## Th3Co3Sb4 (space group I-43d)
PBEsol+DMFT at 600 K with a fixed double counting results
percentage of magnetic-ion-derived states at the poorer edge of the DMFT gap E_g, reported as 0 if E_g is zero or set by a wide band: 0.0 %

## LiV₂O₄ (space group Fd3̄m, cubic), j: 0.32, double counting: following, kelvin: 600
PBEsol+DMFT at 600 K with J = 0.32 eV results
percentage of magnetic-ion-derived states at the poorer edge of the DMFT gap E_g, reported as 0 if E_g is zero or set by a wide band: 0.0 %

## CaMn4Fe3O12 (space group Im-3), double counting: following, kelvin: 600
PBEsol+DMFT at 600 K results
percentage of magnetic-ion-derived states at the poorer edge of the DMFT gap E_g, reported as 0 if E_g is zero or set by a wide band: 0.0 %